DFT (PBE) predicts that tetragonal Hf2SiN4 (I-42d) (biaxial ε∥ = +2.4%, (001) plane) has a conduction-band effective mass of 0.62 m_e.

DFT (PBE) gives orthorhombic Pb4SnSeTe4 (Imm2) (+2.4% strain applied along the [001] axis) a conduction-band effective mass of 0.15 m_e.

DFT-LDA predicts that orthorhombic BaSrSnZrO6 (Pmmm) has a conduction-band effective mass of 0.41 m_e.

DFT (r2SCAN) predicts that monoclinic CuGaSiO4 (Cc) (biaxial ε∥ = +3%, (001) plane) has a conduction-band effective mass of 1.10 m_e.

DFT (r2SCAN) predicts that monoclinic Li2PbO2 (C2/c) has a conduction-band effective mass of 0.66 m_e.

DFT (PBEsol) predicts that tetragonal lead zirconate (PbZrO3) (P4mm) (+2% biaxial strain in (001), no Poisson relaxation) has a conduction-band effective mass of 0.35 m_e.

DFT (r2SCAN) predicts that CsPbBrCl2 (P4/mmm) (+2.25% uniaxial strain along [001], other dimensions held) has a conduction-band effective mass of 0.24 m_e.

MS2 gives monoclinic SnSiGe2O8 (C2/m) (33% unlike-species pairs, C2/m ordering) a conduction-band effective mass of 0.25 m_e.

GLLB-SC predicts that trigonal ScGe2SbSe5 (P3m1) (remark: doubtful) has a conduction-band effective mass of 0.59 m_e.

DFT (PBE) gives rhombohedral Mg2PBr (R3m) (biaxial ε∥ = -2%, (11-20) plane) a conduction-band effective mass of 0.19 m_e.

DFT (PBE) predicts that cubic cesium auride (CsAu) (Pm-3m) (-1.5% strain applied along the [111] axis) has a conduction-band effective mass of 0.27 m_e.

DFT (PBE) gives Hf3Si3N8 (R3) (remark: doubtful) a conduction-band effective mass of 1.01 m_e.

DFT-LDA gives tetragonal Al3As2Sb (I-4m2) a conduction-band effective mass of 0.11 m_e.

DFT-LDA gives trigonal ScInAlN3 (P3m1) a conduction-band effective mass of 0.53 m_e.

DFT (r2SCAN) predicts that rutile titanium dioxide (biaxial ε∥ = +0.75%, (001) plane) (remark: doubtful) has a conduction-band effective mass of 0.87 m_e. Measurements on unstrained TiO2 (anatase, I41/amd) find an electron mass of 1 m_e (approximate).

DFT (r2SCAN) predicts that rhombohedral Mg2InGa3O8 (R-3m) has a conduction-band effective mass of 0.29 m_e.